Simulation summary

F-covered Au(111) at a coverage of 10.3 F atoms/nm², starting from the clean surface (cell area 0.87 nm²) was studied in r2SCAN+rVV10 (remark: a rebuilt layer, which a real surface needn't reach; from a provisional projection), where its ⟨ICOHP⟩ of intact Au–Au back bonds prior to surface modification (lifted surface Au bearing 2 added F) equals -0.74 eV and its average ICOHP of the intact back bonds to Au after modification, for a lifted surface Au atom bonded to 2 added F equals -0.43 eV.